wurtzite AlN with Ca on 8.33% of the cation sites and Zr on 8.33% of the cation sites, (0001) film at -2% biaxial strain, one quasi-random Al40Ca4Zr4N48 cell, uniform polarization reversal through the layered hexagonal structure
functional: DFT (r2SCAN)
remark: the same calculation in r2SCAN+rVV10 missed its lab check; real films switch at far lower fields
intrinsic coercive field from the path's steepest slope (forward): 41.1 MV/cm
intrinsic coercive field from the path's steepest slope (backward): 39.2 MV/cm

amorphous multicomponent oxide with In, Ga and Zn cations in a mole ratio of 2:1:2, In atom (with a share of the trapped electrons; neighbours O at 2.16, 2.27, 2.27 and 2.36 Å; nearest metal In at 3.04 Å; 1.6 Å from the defect) at an O vacancy with one H 2.3 Å away (charge -1; as H on metal; the missing O was bonded to 2 In and 1 Zn; the metals nearest to the vacant site are In at 1.6 Å, In at 1.8 Å, Zn at 2.3 Å, Zn at 2.8 Å and Zn at 3.3 Å)
functional: DFT (r2SCAN)
remark: a learned potential made the glass; metals trap two of the electrons, and in HSE06 such forms are almost never as stable as charge +1
gain of s electrons in the atom's sphere (relative to the same atom without the defect): 0.15

surface reaction SiH2Cl2* → SiH2Cl* + Cl* over CoSi(100) (Co/Si termination) at an iPr-amd coverage of 1.3 per nm², 1.56 nm² cell, iPr-amd: N,N'-diisopropylacetamidinate
functional: r²SCAN+rVV10//rev-vdW-DF2
remark: the same calculation in rev-vdW-DF2 missed its lab check on clean surfaces' barriers; the barrier may be too high, as the path starts above the reactants' lowest state; the slab's lower magnetic state isn't used
reverse activation barrier from the separately adsorbed products: 1.01 eV
energy of the transition state relative to the gas-phase reactant: -1.45 eV

CH3CHNCH3 surface species on a Ni2Al3(10-11) slab with aluminum termination
functional: detailed balance with unit sticking on optB88-vdW//rev-vdW-DF2
remark: the same calculation in rev-vdW-DF2 missed its lab check on binding energies
log10 of the desorption rate constant in s⁻¹ (200 °C): -6.5
log10 of the desorption rate constant in s⁻¹ (300 °C): -2.2
log10 of the desorption rate constant in s⁻¹ (400 °C): 0.8

m-hafnia, W_Hf-V_Hf complex, net spin 1 μB at charge +1 and 0 μB at charge 0, in a metastable form at charge 0
functional: hybrid DFT (HSE06)
remark: one charge is never the lowest (negative U); such barriers missed their lab check, and real ones can be far lower
Marcus capture barrier (electron capture at charge +1): 0.89 eV

alpha-gallium(III) nitride, Mg_Ga-Mn_Ga complex, charge +1, spin 1, about Cs symmetry, nucleus: N with 1 Mn at 1.76 Å, 2 Ga at 2.02 Å and 1 Mg at 2.14 Å, 1.76 Å from the atom with the most spin
functional: hybrid DFT (HSE06)
remark: the sign means little, as η is near 1
quadrupole coupling eQVzz/h of ¹⁴N: 1.54 MHz
field-gradient asymmetry η: 0.93

Cl substituting for Cu at the Σ5 (210)[001] symmetric tilt grain boundary in fcc Cu, one Cl atom per 0.14 nm² of boundary, pulled along its normal at 0 K with the lateral lattice held, 30-site bicrystal 3.6 Å across at its narrowest with boundaries 12 Å apart
functional: DFT (r2SCAN)
remark: a rearranged structure's, as it gave way in part first, so it may depend much on the loading steps
mean lateral stress (at the highest normal stress, tension positive): 6.2 GPa
shear stress on the boundary plane (at the highest normal stress): 0.0 GPa

carbon (C) (Fd-3m, no. 227), W_C, charge -1, spin 1/2, about D2d symmetry, nucleus: C with 4 C at 1.50 to 1.56 Å, 2.58 Å from the atom with the most spin, mean of 4 alike
functional: r²SCAN on HSE06 geometries
remark: in a test radical the isotropic part was over 25% off the all-electron value
isotropic ¹³C hyperfine coupling a: 60.6 MHz
axial ¹³C hyperfine coupling b (A∥ = a + 2b): 2.37 MHz

unmodified cobalt (0001), ordered monolayer of the carboxylic acid C7HF5O2 (R-COOH → RCOO* + ½ H2, R = pentafluorophenyl), 2.72 molecules per nm², 1 per cell
functional: r²SCAN+rVV10 on rev-vdW-DF2 geometries
remark: not checked against measurements
reaction energy per molecule (from the uncoated surface and the gas, negative if favourable): -1.39 eV
work function of the uncoated surface: 5.10 eV

gas-phase dissociative electron attachment e⁻ + TePhCl → TePh⁻ + Cl
functional: B2GP-PLYP-D3(BJ)//ωB97X-D3(BJ)
remark: not checked against measurements
thermochemical threshold energy at 0 K: 0.49 eV

single F atom inserted into amorphous Hf41Si11N48, mean over cells, without zero-point energy
functional: RPBE on rescaled r²SCAN geometries
remark: not checked against measurements; for H in metallic glasses such barriers are mostly above the measured ones; a learned potential made the glass
activation energy of permeation (per atom, from F2 gas): -2.08 eV

a-In-Ga-O (cation ratio In:Ga = 1:1), O atom (bonded to 2 In and 2 Ga; 3.30 Å from the defect) at interstitial H (charge +1; as a hydroxyl; nearest metals Ga at 2.3 Å, Ga at 2.5 Å, In at 2.7 Å, In at 2.8 Å and Ga at 3.3 Å)
functional: DFT (r2SCAN)
remark: not checked against measurements; a learned potential made the glass; includes a lasting rearrangement of the glass; without the cell's charged background, about 0.2 eV higher per unit of positive charge; with the core hole its sign may differ
initial-state O 1s binding-energy shift (relative to its element's mean in the defect-free film): 0.69 eV
initial-state O 1s binding-energy shift (relative to the same atom without the defect): 0.10 eV